Formula, Case, Method, Density of states within about 0.4 eV of the Fermi energy [states/eV per atom], Degree of spin polarisation around EF [%], net spin magnetic moment per cell [Bohr magnetons], Largest local magnetic moment (spin contribution) [Bohr magnetons]
Heusler FeCo2Ga, "substitutional Pb on the Ga site, 1 in 8", PBEsol, 0.561, -24.74, 40.84, 2.811